First-principles data

We ran GGA-PBE on MnCoLuO4 (R3m) (under biaxial strain of -4.5% in the (0001) plane, other dimensions fixed) (remark: doubtful) and found that its spin polarisation near the Fermi level is -65.06 % and its energy relative to the unstrained cell is 60.05 meV/atom.

When beta-H2CoO2 ((0001) in-plane biaxial strain of -1.5%) is calculated with LDA+U, the spin polarisation near the Fermi level is -100 % and the largest spin moment on one atom is 2.653 μB.

We ran GGA-PBE on a sheet of CoSb2Te4 (remark: doubtful) and found that its spin polarisation near the Fermi level is 68.19 %.

When LaMn3Si2 (P6/mmm) is calculated with GGA-PBEsol, the spin polarisation near the Fermi level is -34.77 % and the largest spin moment on one atom is 1.917 μB.

When a two-dimensional structure of SnVSe4 (+2% uniaxial strain along the shortest lattice vector, other dimensions fixed) is calculated with GGA-PBEsol (remark: doubtful), the spin polarisation near the Fermi level is 48.87 % and the largest spin moment on one atom is 0.803 μB.

As measured, unstrained Fe4N (Pm-3m) has an ordered moment of 3 μB (for Fe, corner site). We ran GGA-PBEsol on tetrairon nitride (Pm-3m) (+1% strain applied along the [001] axis) and found that its spin polarisation near the Fermi level is -35.75 %, its largest spin moment on one atom is 2.945 μB, its energy relative to the unstrained cell is 0.909 meV/atom and its uniaxial stress, positive in tension is 2.356 GPa.

We ran GGA-PBE on Mn3Ba2As2O2 (I4/mmm) (at the lattice parameters of Ba2Zn3As2O2) and found that its spin polarisation near the Fermi level is 1.82 % and its largest spin moment on one atom is 3.809 μB.

We ran r²SCAN on Cu3Sr2O4Cl2 (I4/mmm) (at the lattice parameters of Sr2Cu3O4Br2) and found that its spin polarisation near the Fermi level is 14.73 %.

We ran GGA-PBE on RuBC (P-6m2) (remark: not the ground state) and found that its spin polarisation near the Fermi level is -5.65 % and its largest spin moment on one atom is 0.834 μB.

We ran r²SCAN on MoPr2N2O2 (P-6m2) (external pressure of 2.5 GPa) (remark: doubtful) and found that its spin polarisation near the Fermi level is 91.68 %.

When NiCoFeMn (Amm2) is calculated with GGA-PBE, the spin polarisation near the Fermi level is -59.29 % and the largest spin moment on one atom is 3.156 μB.

We ran GGA-PBEsol on CeLaH6 (R-3m) ((11-20) in-plane biaxial strain of -1.2%) and found that its spin polarisation near the Fermi level is 97.79 %, its largest spin moment on one atom is 0.904 μB, its energy relative to the unstrained cell is 1.889 meV/atom and its mean in-plane stress, positive in tension is -2.183 GPa.